With r2SCAN+SOC, we obtain for Sr₂Zn₄InGaGe₂ (Amm2, no. 38) (on the lattice of Sr2Zn4AlGaGe2) a density of states within about 0.2 eV of the Fermi energy of 0.224 states/eV per atom.